Mn substituting for Cu at the Σ5 (310)[001] symmetric tilt grain boundary in θ-CuAl2, 2.2 solute atoms per nm²
functional: LDA + Landauer transport
remark: the same calculation in r2SCAN missed its lab check on pure metals' clean boundaries; may include another fault beside the boundary; the solute hardly binds there; the solute's site lies off the boundary plane; the functionals differ widely on the added resistance; what a magnetic solute adds depends strongly on the functional; the functionals differ on the solute's moment; may not be converged
spin-up resistance-area product: 1.39 fΩ m²
spin-down resistance-area product: 1.96 fΩ m²